First-principles data

Ca2RhAl in R3m by DFT-PBEsol -> calculated bandgap energy 0.0 eV
Ni8CuAu in C2/m by DFT-HSE06 (remark: doubtful: the cell isn't fully relaxed) -> calculated bandgap energy 0.0 eV
CaAg2GeF8 in Cmmm, (010) surface, 11.4 Å film by DFT-HSE06 -> calculated bandgap energy 3.9 eV
ZrTi2In5(100) surface in No. 139, 6.4-Å-thick slab by DFT-HSE06 -> calculated bandgap energy 0.0 eV